DFT results

1. TiTaNb2N4(110) surface (space group P4mm), 6.5 Å slab: hybrid DFT (HSE06) (remark: doubtful: it includes the strain energy of another functional's geometry) surface energy 1.44 J m⁻²
2. Zr5InPb3 (space group P63/mcm), substitutional Hg impurity at the In site, substitution level 1/4: DFT (r2SCAN) substitution energy E_sub 0.14 eV